Simulation summary

compound & space group & method & result \\
\hline
Au$_{2}$KO$_{4}$ & I4$_{1}$/a & DFT-r2SCAN & mean Bader basin volume (K) 18.8 Å³; mean Bader basin volume (Au) 17.1 Å³; mean Bader basin volume (O) 13.6 Å³ \\
OPSc$_{2}$ & R$\bar{3}$m & DFT-r2SCAN & volume 14.7 Å³/atom \\
BaCa$_{2}$MgZn$_{4}$ & R$\bar{3}$m & DFT-r2SCAN & permittivity at 633 nm (ε1) -10; permittivity at 633 nm (ε2) 12 \\
SrTl & Pm$\bar{3}$m & DFT-r2SCAN & shear modulus 19.1 GPa; Young's modulus 47.3 GPa; Poisson ratio 0.24; density 7.22 g/cm³; hydrostatic bulk modulus 30.2 GPa; universal anisotropy index 0.88 \\
AuC$_{2}$InSc$_{4}$ & P$\bar{6}$m2 & DFT-r2SCAN & mean Bader basin volume (Sc) 10.8 Å³; mean Bader basin volume (Au) 28.1 Å³; mean Bader basin volume (In) 33.9 Å³; mean Bader basin volume (C) 18.0 Å³ \\
Ba2CuAuO4 & P4/mmm & DFT-r2SCAN & nearest neighbours (Cu–O) 1.91 Å; nearest neighbours (Au–O) 1.97 Å; nearest neighbours (Ba–O) 2.77 Å \\
Ge$_{4}$Sc$_{2}$V$_{3}$ & P2$_{1}$/c & DFT-r2SCAN & electrons per atom (filled shells, Ge 4p) 3.1; band centre from the Fermi level (filled shells, Ge 4p) -3.26 eV \\
C$_{11}$H$_{12}$F$_{3}$NO$_{2}$ & P2$_{1}$ & r2SCAN+rVV10 & formation energy -0.45 eV/atom \\